{"compound": "adsorbed SiO on Ir(211)", "method": "rev-vdW-DF2", "shortest bond from adsorbate O to surface Ir [Å]": 2.17, "shortest bond from adsorbate Si to surface Ir [Å]": 2.46, "O-Si bond length within the adsorbate [Å]": 1.63}